Calculated properties

harmonic transition-state theory on RPBE//rev-vdW-DF2 run on (CH3)2NNH2(a) → N(CH3)2(a) + NH2(a) on chlorine-precovered iridium (111) at 7.8 Cl nm⁻², surface cell area 1.03 nm² (remark: the barrier may be too high, as the path starts above the reactants' lowest state; the saddle has no imaginary mode on a rigid slab; the layer rearranges into a higher form than its reference, and a lower one may exist; the search may have missed a lower arrangement of the layer; may be too fast, as any rise to the separated fragments isn't counted; the reactant is unbound in this method, so this means little) finished: log10 of the rate constant of the forward reaction in s⁻¹ at 200 °C = -2.8, log10 of the rate constant of the forward reaction in s⁻¹ at 300 °C = 0.1, log10 of the rate constant of the forward reaction in s⁻¹ at 400 °C = 2.2
rev-vdW-DF2 run on HCOOH* dissociation to HCO* + OH* on Ru(0001) with 2.5 acac/nm² preadsorbed, 1.59 nm² cell, acac: acetylacetonate (remark: this method missed its lab check on clean surfaces' barriers; any barrier to entering the layer is left out) finished: apparent activation barrier, referenced to the gas-phase reactant = -0.54 eV
r2SCAN run on a-In-Zn-O (cation ratio In:Zn = 2:1), 96 O atoms, defect-free, melt-quenched sample 8 (remark: not checked against measurements; a learned potential made the glass) finished: initial-state O 1s BE shift vs. the overall O mean, averaged over the 10 atoms with 2 In and 1 Zn nearest neighbors = -0.39 eV, initial-state O 1s BE shift vs. the overall O mean, averaged over the 19 atoms with 2 In and 2 Zn nearest neighbors = 0.01 eV, average initial-state O 1s binding energy shift of the 11 atoms coordinated by 3 In, relative to the average over all O atoms = -0.12 eV, initial-state O 1s BE shift vs. the overall O mean, averaged over the 29 atoms with 3 In and 1 Zn nearest neighbors = 0.13 eV, average initial-state O 1s binding energy shift of the 19 atoms coordinated by 4 In, relative to the average over all O atoms = 0.13 eV, initial-state O 1s BE shift vs. the overall O mean, averaged over the 4 atoms with 1 In and 3 Zn nearest neighbors = -0.01 eV
HSE06 run on substitutional nitrogen (N_O) near the interface in an amorphous Al2O3-on-InGa3Zn2O8 stack, both layers amorphous, 6.3 Å from interface 1 in a-InGa3Zn2O8, coordinated by 1 Ga, 2 In and 1 Zn (remark: one site in one model; one charge is only metastable; the glass itself may hold the carrier; includes a wider rearrangement of the stack; not converged with the cell's size; an unsure charge correction; its depth differs with its charge; this method missed its lab check; includes rebonding) finished: ΔQ = (Σ mi ΔR_i²)^½ between charge states +3 and +2 = 48.0 amu^½ Å
transition-state theory on r2SCAN+rVV10 run on amorphous SiOₓ with x = 1.75 (modelled as Si40O70), reaction Si-Si + NH3 → Si-NH2 + H-Si of one molecule with one Si-Si bond, at one 2.32 Å bond picked as typical, with the attacked Si bonded to 3 O and 1 Si, and the leaving Si to 2 O and 2 Si at angles of 106°, 106° and 117° to the bond (remark: not checked against measurements; the glass is a bond-switching model; other bonds change too; may be several orders of magnitude too high; the search may have missed a lower form; no tunnelling or back reaction) finished: log₁₀ k_eff (effective rate per bond in s⁻¹, equilibrium with 1 bar gas, 25 °C) = -43.5
r2SCAN with half a core hole run on amorphous In-Ga-Zn oxide (In:Ga:Zn = 1:1:4), O atom (of those within 4 Å) whose 1s level changes most at an O vacancy (charge +2) (remark: such values missed their lab check; a learned potential made the glass; some sites include a lasting rearrangement of the glass) finished: O K-edge onset for O bonded to 4 Zn (σ = 0.25 Mb, 1 eV broadening, calibrated to expt. ZnO peak, avg. of 4 sites) = 531.62 eV, spectral center of mass of the oxygen K-edge XAS within 528–548 eV, after 1 eV broadening and alignment to the measured ZnO peak, mean over 24 sites = 538.66 eV, centroid energy Ec of the O K-edge X-ray absorption spectrum (integration window 528–548 eV, 1 eV broadening, measured ZnO peak as energy calibrant, smallest value for 24 sites) = 537.80 eV, spectral centre of mass of the O K-edge absorption (528 to 548 eV, 1 eV smearing, calibrated using the measured peak of ZnO, maximum among 24 sites) = 539.13 eV, 1σ spread of the O K-edge absorption centroid over 24 sites = 0.29 eV, O K-edge XAS centroid (528–548 eV, 1 eV broadening, calibrated to the measured ZnO peak), averaged over the 4 sites bonded to 1 Ga and 3 Zn = 538.77 eV
G0W0@ωB97X-D3(BJ)//ωB97X-D3(BJ) run on gaseous SeH(OtBu), name: (tert-butoxo)hydridoselenium (remark: not checked against measurements) finished: binding energy of occupied level 12, counted from the highest, with levels of like energy grouped = 22.1 eV, binding energy of occupied level 13, counted from the highest, with levels of like energy grouped = 22.6 eV, binding energy of occupied level 14, counted from the highest, with levels of like energy grouped = 22.6 eV, binding energy of occupied level 15, counted from the highest, with levels of like energy grouped = 25.3 eV, binding energy of occupied level 16, counted from the highest, with levels of like energy grouped = 31.0 eV
r2SCAN+rVV10 run on Sn_4 on O-terminated TiN(111), O filling every site of the next N layer, putative global minimum, unreacted with the surface (remark: this method missed its lab check; an idealized termination) finished: Eb = [n E_adatom/slab − E_cluster/slab − (n − 1) E_slab]/n = -0.02 eV, dissociation energy for loss of one atom as an isolated adatom = 0.74 eV, Eb = (E_slab + n E_atom − E_cluster/slab)/n = 2.96 eV, energy cost of dividing into two surface-bound clusters with 2 and 2 atoms = 1.44 eV
LAK ΔSCF on r2SCAN geometries run on a-In-Ga-O (cation ratio In:Ga = 1:2), Ga atom (neighbours O at 1.87, 1.89, 1.90, 1.91 and 2.34 Å; nearest metal Ga at 2.86 Å), defect-free, melt-quenched sample 5 (remark: not checked against measurements; a learned potential made the glass) finished: Ga 2p binding energy relative to the average for gallium in the defect-free film = 0.15 eV
HISS run on single oxygen vacancy co-decorated with H and F near the amorphous SiO2/amorphous InGaZnO4 heterointerface, a-InGaZnO4 side of interface 1, d = 3.3 Å (remark: one site in one model; includes a wider rearrangement of the stack; a lower structure may be missing; not checked against measurements) finished: passivation reaction energy (exothermic negative), chemical potentials from H2 and F2 molecules, Fermi level at midgap of amorphous InGaZnO4 = -4.63 eV, defect passivation reaction energy with HF, exothermic negative, EF at midgap of amorphous InGaZnO4 = -1.59 eV
HSE06 on r2SCAN+rVV10 geometries run on non-polar Pbcn phase of HfO2 with 12.5% of the cations replaced by Ce, epitaxially strained to the (001) plane of the polar phase at -2% biaxial strain, in its own lowest-energy orientation, single Hf28Ce4O64 SQS (remark: not checked against measurements) finished: calculated band gap (counting any defect levels) = 4.0 eV
HISS run on aluminum nitride (AlN), Mn_{Al} center, N↑ − N↓ equivalent to 2 μB at q = +2 and 3 μB at q = +1 (remark: such barriers missed their lab check, and real ones can be far lower) finished: classical activation energy for hole capture at charge +1, from the CC diagram = 0.00 eV, Marcus barrier for hole capture in charge state +1 = 0.00 eV
rev-vdW-DF2 run on bare Au(111), ordered monolayer of the thiol C6H5F9S (R-SH → RS* + ½ H2, R = 1H,1H,2H,2H-perfluorohexyl), 2.75 molecules per nm², 1 per cell (remark: this kind of calculation missed its lab check; without the metal adatoms that real thiolates bind; such tilts were far too large; without the herringbone reconstruction) finished: off-normal tilt of the molecular chains = 55 degrees
PBEsol run on a-InGaZnO4 (6.9 OH/nm²), band of the O-H stretch of weakly hydrogen-bonded OH bonded to Ga (one mode per cell) at the reacting site before the step O-H* + WF6 → O-WF5* + HF, cell area 1.2 nm² (remark: not checked against measurements; one small patch, and a learned potential made the glass; rough, from few k-points) finished: IIR per cell (in-plane, x + y) = 430 km/mol
rev-vdW-DF2 run on I loss from SiF2I2* to give SiF2I* and I* on the Si-terminated (10-11) facet of hexagonal-phase MoSi2 finished: Si-I separation at the saddle point for the dissociating bond = 2.57 angstrom, rigid-slab imaginary frequency at the first-order saddle point, given as a positive number = 68 1/cm, net adsorbate charge at the transition state from Bader analysis = -0.11 e, ZPVE correction to the forward barrier height = -0.02 eV
PBEsol run on rutile-phase TiO2 doped substitutionally with 1 B in place of Ti and interstitially with 1 H per 16 formula units, most stable configuration found, cell and ions fully relaxed, P1 symmetry, ideal rutile axes (a ≤ b) (remark: the same calculation in r2SCAN+rVV10 missed its lab check; the rutile cell can't hold a distortion that may lower it; the cell is polar, so this may be a frozen ferroelectric's response; undoped rutile TiO2 comes out much too soft) finished: ω_soft (E ∥ a) = 64 1/cm, soft-mode frequency along the b axis = 79 1/cm, soft-mode frequency along the c axis = 64 1/cm, Δε_soft/ε_ion along a = 0.35, ratio of the soft-mode dielectric strength to the ionic permittivity along b = 0.21, soft-mode dielectric strength normalised to the sum over all polar phonons (E ∥ c) = 0.18
r2SCAN run on interstitial H atom near the interface of Al2SiO5 with GaN(0001), z = 1.8 Å into the a-Al2SiO5 from interface 1, GaN Ga face (0001) against amorphous Al2SiO5, coordination 1 O (q = +1) and 1 Si (q = -1) (remark: one site in one model; includes a wider rearrangement of the stack; not converged with the cell's size; its depth differs with its charge; the same calculation in HSE06 missed its lab check) finished: defect transition level (+1/-1) above EV of GaN = 2.27 eV
HISS run on α-quartz O2Si, H_{i}-v_{Si} associate, total spin moment of 1 μB in the -2 charge state and 0 μB in the -3 charge state, with a metastable structure in the -3 charge state (remark: one charge is never the lowest (negative U); an unsure charge correction; this method missed its lab check) finished: (2-/3-) CTL above the VBM = 6.33 eV, (2-/3-) CTL below the CBM = 2.64 eV
B2GP-PLYP-D3(BJ)//ωB97X-D3(BJ) run on gaseous CrO2(NMe2)2, name: bis(dimethylamido)dioxochromium (remark: not checked against measurements; the double hybrid and the other functionals disagree) finished: VIE = 10.46 eV, adiabatic IP = 9.77 eV, vertical electron affinity (VEA) = -0.38 eV, adiabatic electron affinity (AEA) = 0.64 eV, anion VDE = 0.86 eV
transition-state theory on r2SCAN+rVV10 run on hydroxylated α-Al2O3 substrate, (0001) face, bridging OH site density 15.3 nm⁻², reaction O-H* + SbCl3 → O-SbCl2* + HCl (first ligand exchange), 1.37 nm² surface cell (remark: this method missed its lab check on barriers; a higher saddle may lie on the way) finished: log10(k/s⁻¹) from the adsorbed state at 400 °C = 7.1
r2SCAN+rVV10 run on shorted metal-ferroelectric-metal structure of Pca2_1 ZrO2(001) with Ti-terminated TiB2(0001) as top and bottom electrodes, single-domain ferroelectric 8 cation planes thick, misfit taken up by straining AlB2-type TiB2, abrupt interfaces, taking P = 0 for cubic fluorite, P directed from plane 1 toward the opposite interface (remark: not checked against measurements; the film became distorted at an interface) finished: Fermi-level density of states of cation layer 7 = 0.096 per eV per cation, Fermi-level density of states of cation layer 8 = 0.32 per eV per cation
LAK on r2SCAN geometries run on amorphous 1:4:1 indium-gallium-zinc oxide, O atom (bonded to 1 In, 1 Ga and 1 Zn; 3.83 Å from the defect) at an O vacancy (charge +2; the missing O was bonded to 2 Ga and 2 Zn; nearest metals Ga at 2.0 Å, Zn at 2.4 Å, Ga at 2.8 Å, Zn at 2.9 Å and Zn at 3.3 Å) (remark: such values missed their lab check; a learned potential made the glass) finished: ¹⁷O quadrupole coupling constant (C_Q) = 5.96 MHz
RPBE ΔSCF on r2SCAN+rVV10 geometries run on uncovered (111) face of aluminum, C atom (in C4O4W; bonded to O and W; one of 4 alike) of the adsorbed product of the step W(CO)5* → W(CO)4* + CO* (earlier: W(CO)6 dissociates at its bond to CO), surface coverage 0.91 nm⁻² (remark: its lab check passed, but had no case like this; the product may have lower forms) finished: BE(C 1s) relative to the Fermi edge with single-line experimental calibration = 285.74 eV
DD-PBE0 on HSE06 geometries run on 4H-CSi, O_{C}-Mg_{Si} associate, 4H polytype, charge -1, spin 1/2, on the hexagonal site of C and the quasi-cubic site of Si, about Cs symmetry, nucleus: Mg with 1 O at 2.05 Å and 3 C at 2.07 to 2.10 Å, part of the defect, 3.42 Å from the atom with the most spin (remark: the isotropic part lacks core polarization) finished: ²⁵Mg isotropic hyperfine coupling constant = -0.84 MHz, axial component b of the ²⁵Mg hyperfine tensor (A∥ = A_iso + 2b) = -0.09 MHz
RPBE on r2SCAN+rVV10 geometries run on zero-bias MIM junction of FE Hf0.5Zr0.5O2(111) (Pca2_1) with Ru(0001) on both sides, 6 cation planes thick, ordered alloy, hcp Ru strained to fit the film, abrupt single-domain model, polarization counted from cubic fluorite, with Zn in place of all the outermost cations and 1 O removed for each outermost cation at its top interface, at the top electrode (remark: the same calculation in r2SCAN+rVV10 missed its lab check; includes any change in the interface's bonding) finished: electron barrier change ΔΦn upon polarization switching (away from the electrode minus toward it) = 0.31 eV
HISS run on gallium nitride (GaN), v_{N}-Mn_{Ga} associate, N↑ − N↓ equivalent to 4 μB at q = +3 and 3 μB at q = +2 (remark: a lower electronic state was found; other motions may carry the capture; such barriers missed their lab check, and real ones can be far lower) finished: electron capture barrier from Marcus theory (initial charge state +3) = 1.61 eV
HSE06 run on zincblende BN, Ni_{B} center, charge +1, spin 1, about Cs symmetry, nucleus: B with 4 N at 1.53 to 1.57 Å, 2.61 Å from the atom with the most spin, mean of 2 alike finished: nuclear quadrupole coupling constant of ¹¹B = -0.26 MHz, EFG asymmetry (Vxx − Vyy)/Vzz = 0.19, Voronoi atomic spin population ρ = 0.003 electrons, s-projected spin magnetization within the atom's PAW sphere = -0.001 electrons, Np↑ − Np↓ in the atom's PAW sphere = -0.003 electrons
optB88-vdW on rev-vdW-DF2 geometries run on clean Nb(110) single-crystal surface, ordered monolayer of the carboxylic acid C13H26O2 (R-COOH → RCOO* + ½ H2, R = dodecyl), Γ = 5.21 molecules nm⁻², 2/cell (remark: not checked against measurements; noisy by about 0.05 eV) finished: bare-substrate work function = 4.70 eV
HSE06 run on near-interface aluminum vacancy in a-Al2O3/a-InGaZnO4, a-Al2O3 side of interface 1, d = 1.8 Å (remark: one site in one model; a metastable level; includes a wider rearrangement of the stack; this method missed its lab check) finished: (-1/-2) charge transition level above the a-InGaZnO4 VBM = 1.58 eV, (-2/-3) charge transition level above the a-InGaZnO4 VBM = 1.02 eV
r2SCAN with HSE06 band edges run on Al7BN8 in #8, Ar_{i} center, chemically ordered alloy (remark: the carriers may be the host's own; a lower state may be missing; such peaks were too low in GaN) finished: vertical emission energy for radiative hole capture by the -1 state = 1.95 eV
r2SCAN with semicore states run on amorphous In2O3 (a-In2O3), O atom (bonded to 4 In at 2.12 to 2.52 Å), defect-free, melt-quenched sample 7 (remark: such values missed their lab check; a learned potential made the glass) finished: ¹⁷O quadrupole coupling constant (C_Q) = -3.54 MHz
HSE06-D3(BJ)//r2SCAN+rVV10 run on uncovered In0.5Ga0.5As (110) crystal face, etch step (*As)(*Br)GaBr2 → the surface without it + GaBr3(g) (GaBr3 leaving; once the site has reacted with 3 Br2), 1.46 nm² surface cell (remark: not checked against measurements; the alloy is an ordered stand-in) finished: energy of reaction to form the isolated products = 1.43 eV